Computed values

## amorphous ZrO2 on an amorphous Al2O3 substrate, O atom (bonded to 3 Al at 1.80 to 1.95 Å and 1 Zr at 2.49 Å; 2.2 Å from the defect's centre; 1.8 Å into the amorphous Al2O3 from the interface) at an O vacancy (charge 0; 3.0 Å into the amorphous Al2O3 from the interface) in a stack
PBEsol ΔSCF on HSE06 geometries results
remark: atoms' shifts narrowly missed their lab check; one small model of the interface
defect-induced shift in the O 1s binding energy of the same atom: 0.04 eV
O 1s binding-energy shift excluding final-state screening, vs. the same atom with no defect: 0.33 eV
final-state contribution to the O 1s core-level shift relative to the same atom without the defect: -0.29 eV

## HfO2/SiO2/Si0.75Ge0.25(001) (channel strained to Si), O atom (bonded to 2 Si at 1.64 Å with an angle of 138°; 2.5 Å from the defect's centre; 0.1 Å into the Si0.75Ge0.25 from the Si0.75Ge0.25/SiO2 interface at the channel's lower face) at interstitial H (charge 0; spin moment 1 μB; 1.4 Å into the amorphous SiO2 from the Si0.75Ge0.25/SiO2 interface at the channel's lower face) in a stack
r²SCAN ΔSCF on HSE06 geometries results
remark: atoms' shifts narrowly missed their lab check; one small model of the interface; the alloy is an ordered stand-in; the mean of any spin-split line; includes this model's interface dipole
O 1s XPS chemical shift from the mean line inside the amorphous SiO2 on the top face of the channel in the defect-free stack: -1.15 eV

## HfO2/SiO2/(110) Si heterostructure, O atom (bonded to 2 Si at 1.62 to 1.65 Å with an angle of 140°; 4.4 Å from the defect's centre; 0.6 Å into the amorphous SiO2 from the Si/SiO2 interface at the channel's lower face) at interstitial H (charge -1; 0.6 Å into the amorphous SiO2 from the SiO2/HfO2 interface nearest the channel's lower face) in a stack
HSE06 ΔSCF results
remark: atoms' shifts narrowly missed their lab check; one small model of the interface
O 1s XPS chemical shift from the mean line inside the amorphous SiO2 on the top face of the channel in the defect-free stack: -0.97 eV

## In-Zn-O in the amorphous phase (In:Zn at. ratio 1:1), O atom (of a hydroxyl; neighbours Zn at 1.93 Å (which has 4 O), Zn at 1.94 Å (4 O); H at 0.980 Å; 0.98 Å from the defect) at interstitial H (charge -1; as a hydroxyl; nearest metals Zn at 2.5 Å, Zn at 2.6 Å, Zn at 2.7 Å, In at 2.9 Å and Zn at 3.2 Å)
HSE06 ΔSCF on r²SCAN geometries results
remark: a learned potential made the glass; it may ionize in a larger cell; metals trap two of the electrons, and in HSE06 such forms are almost never as stable as charge +1; without the cell's charged background, about 0.2 eV higher per unit of positive charge
ΔEB(O 1s) with respect to the pristine-film O average: 0.85 eV

## Al2O3/GaN(0001) stack, O atom (bonded to 2 Al at 1.80 to 1.87 Å and 1 Ga at 1.84 Å; 2.9 Å from the defect's centre; 0.7 Å into the amorphous Al2O3 from the interface at the Ga face (0001) of GaN) at an O vacancy with added 2 H (charge 0; 0.7 Å into the amorphous Al2O3 from the interface at the Ga face (0001) of GaN) in a stack
PBEsol ΔSCF on HSE06 geometries results
remark: atoms' shifts narrowly missed their lab check; one small model of the interface; the glass has partly ordered
O 1s chemical shift from the average binding energy in the bulk-like region of the amorphous Al2O3 in the absence of the defect: -0.87 eV
initial-state contribution to the O 1s core-level shift relative to the mean line position inside defect-free amorphous Al2O3: -0.34 eV
O 1s final-state shift, referenced to the mean peak position in the interior of the pristine amorphous Al2O3: -0.53 eV

## uncovered (111) face of copper, O atom (bonded to C and Sn, and to 2 Cu of the surface) of intact adsorbed Sn(OMe)4, coverage 1.14 per nm²
r²SCAN ΔSCF on r²SCAN+rVV10 geometries results
remark: not checked against measurements; partly dissociated, with a bond stretched by over 18%
core-level O 1s binding-energy shift (relative to O bonded to C and Sn in gaseous Sn(OMe)4, after adding the adsorbate-free surface's work function): -1.94 eV
initial-state part of the O 1s shift (relative to O bonded to C and Sn in gaseous Sn(OMe)4, after adding the adsorbate-free surface's work function): 0.85 eV
final-state (screening) part of the O 1s shift (relative to O bonded to C and Sn in gaseous Sn(OMe)4, after adding the adsorbate-free surface's work function): -2.79 eV

## Ga-Zn-O in the amorphous phase (Ga:Zn at. ratio 5:1), O atom (neighbours Ga at 1.87 Å (which has 4 O), Ga at 1.88 Å (5 O), Ga at 1.98 Å (4 O); 2.66 Å from the defect) at interstitial H (charge -1; as H on metal; nearest metals Ga at 1.5 Å, Ga at 2.4 Å, Ga at 2.6 Å, Ga at 3.0 Å and Ga at 3.1 Å)
r²SCAN ΔSCF results
remark: not checked against measurements; a learned potential made the glass; usually not the lowest form at this charge; without the cell's charged background, about 0.2 eV higher per unit of positive charge
ΔEB(O 1s) with respect to the pristine-film O average: -0.60 eV

## alpha-OSn, indium–fluorine defect pair (In_Sn–F_O), charge 0, atom: O with 3 Sn at 2.16 to 2.23 Å, 1 In at 2.41 Å and 1 F at 2.70 Å, 2.4 Å from the defect
HSE06 ΔSCF on r²SCAN geometries results
remark: such values missed their lab check
ΔEB(O 1s) relative to the perfect crystal: -0.20 eV

## monoclinic O2Zr, tantalum–aluminum defect pair (Ta_Zr–Al_Zr), charge 0, atom: O with 1 Al at 2.02 Å, 1 Ta at 2.05 Å and 1 Zr at 2.15 Å, 2.0 Å from the defect
PBEsol ΔSCF on r²SCAN geometries results
remark: such values missed their lab check
oxygen 1s core-electron binding energy minus its value at the same site in the defect-free lattice: 0.06 eV
O 1s core-level binding energy shift relative to the average over O sites in the perfect crystal: -0.17 eV

## monoclinic HfO2, vacancy–yttrium defect pair (V_O–Y_Hf), charge +1, on the O site with 3 Hf at 2.04 to 2.14 Å, atom: O with 2 Hf at 1.99 to 2.09 Å and 1 Y at 2.24 Å, 2.2 Å from the defect
PBEsol ΔSCF on r²SCAN geometries results
remark: such values missed their lab check
oxygen 1s core-electron binding energy minus its value at the same site in the defect-free lattice: 0.18 eV
O 1s core-level binding energy shift relative to the average over O sites in the perfect crystal: -0.06 eV

## amorphous In-Zn oxide (In:Zn = 2:1), O atom (neighbours In at 2.08 Å (which has 4 O), In at 2.22 Å (6 O), In at 2.25 Å (6 O), In at 2.31 Å (5 O)), defect-free, quenched sample 8
HSE06 ΔSCF on r²SCAN geometries results
remark: not checked against measurements; a learned potential made the glass
ΔEB(O 1s) with respect to the pristine-film O average: 0.19 eV

## Al2SiO5/GaN(0001) stack, O atom (bonded to 1 Si at 1.62 Å and 2 Al at 1.81 to 2.09 Å; 3.1 Å from the defect's centre; 3.1 Å into the amorphous Al2SiO5 from the interface at the Ga face (0001) of GaN) at a Ga dangling bond (backed by three N) with added OH (charge 0; 0.2 Å into the amorphous Al2SiO5 from the interface at the Ga face (0001) of GaN) in a stack
HSE06 ΔSCF results
remark: atoms' shifts narrowly missed their lab check; one small model of the interface
defect-induced shift in the O 1s binding energy of the same atom: 0.47 eV

## amorphous Al2O3 on amorphous InGaZn4O7, O atom (bonded to 1 H at 1.00 Å, 1 Al at 1.91 Å and 2 Zn at 2.02 Å; bonded to the added H; 0.5 Å into the amorphous InGaZn4O7 from the interface) at W on Zn's site with added H (charge +5; 1.9 Å into the amorphous InGaZn4O7 from the interface) in a stack
r²SCAN ΔSCF on HSE06 geometries results
remark: atoms' shifts narrowly missed their lab check; one small model of the interface; includes a wider rearrangement of the stack; an unsure alignment
defect-induced shift in the O 1s binding energy of the same atom: 1.81 eV

## bare Al(111), O atom (bonded to 3 Al of the surface) of reacted NO (split into N (on Al) and O (on Al)), coverage 0.91 per nm²
RPBE ΔSCF on r²SCAN+rVV10 geometries results
remark: not checked against measurements; other products may be lower
XPS chemical shift of O 1s vs. O bonded to 2 H in H2O(g) (adsorbate-free surface work function added): -5.05 eV

## In-Ga-O in the amorphous phase (In:Ga at. ratio 1:5), O atom (of those within 4 Å) whose 1s level changes most at an O vacancy holding two H (charge 0)
r²SCAN ΔSCF results
remark: not checked against measurements; a learned potential made the glass; some sites include a lasting rearrangement of the glass
O 1s BE shift vs. the defect-free film's O mean (average of 8 sites): -0.23 eV
O 1s binding energy minus its mean over O atoms in the defect-free film, lowest of 8 sites: -0.68 eV
O 1s binding energy minus its mean over O atoms in the defect-free film, highest of 8 sites: 0.56 eV
O 1s ΔBE spread (1σ over 8 sites): 0.44 eV

## Ga-Zn-O in the amorphous phase (Ga:Zn at. ratio 1:5), O atom (of a hydroxyl; neighbours Ga at 1.93 Å (which has 4 O), Zn at 2.07 Å (4 O), Zn at 2.31 Å (5 O); H at 0.969 Å; 0.97 Å from the defect) at interstitial H (charge +1; as a hydroxyl; nearest metals Ga at 2.5 Å, Zn at 2.6 Å, Zn at 2.9 Å, Zn at 2.9 Å and Zn at 3.0 Å)
r²SCAN ΔSCF results
remark: a learned potential made the glass; without the cell's charged background, about 0.2 eV higher per unit of positive charge
ΔEB(O 1s) with respect to the pristine-film O average: 2.24 eV